Compound  System  Functional  Result
the product complex of the gas-phase ligand exchange VOCl3 + AlH3 → VH(O)Cl2 + AlH2Cl  singlet  ωB97X-D3(BJ)  r_V–Cl (bond cleaved in the reaction) 4.03 Å; Mayer bond index of the V-Cl bond that the reaction cleaves 0.00; r_Al–H (bond cleaved in the reaction) 2.85 Å; Mayer bond index of the Al-H bond that the reaction cleaves 0.02; V–H separation for the bond created by the reaction 1.57 Å; Mayer bond order of the V–H bond formed in the reaction 0.88
transition state for the gas-phase ligand-exchange reaction VCl$_4$ + Al(CH$_3$)$_3$ → V(CH$_3$)Cl$_3$ + Al(CH$_3$)$_2$Cl  on the doublet surface  ωB97X-D3(BJ)  bond-breaking V···Cl distance 2.18 Å; MBO(V–Cl) for the breaking bond 0.99; bond-breaking Al···C distance 1.98 Å; MBO(Al–C) for the breaking bond 0.96; incipient V–C bond distance 3.16 Å; Mayer bond order of the incipient V···C bond 0.09
formation of V(SiH$_2$Cl)Cl$_3$ from VCl$_4$ and SiH$_2$ via gas-phase insertion  -  ωB97X-D3(BJ)  r(V–Cl) of the reacting bond in the first reactant 2.12 Å; BO_Mayer(V–Cl) of the reacting bond in reactant 1 1.20; first reactant's Hirshfeld charge on vanadium 0.34 e